{"formula": "O vacancy near the amorphous HfO₂/amorphous In₂O₃ interface", "case": "a-In₂O₃ side, 6.5 Å from interface 1, site with 4 In nearest neighbors", "xc": "DFT-HSE06", "remark": "one site in one model; one charge is only metastable; the glass itself may hold the carrier; a charge may be bound only by the small cell; this method missed its lab check", "Et − Ev (+1/0), a-In₂O₃ [eV]": 2.47, "separation between the amorphous In₂O₃ conduction-band edge and the +1/0 trap level, EC − Et [eV]": -0.43, "Et − Ev (+1/0), a-HfO₂ [eV]": 2.66, "separation between the amorphous HfO₂ conduction-band edge and the +1/0 trap level, EC − Et [eV]": 2.89}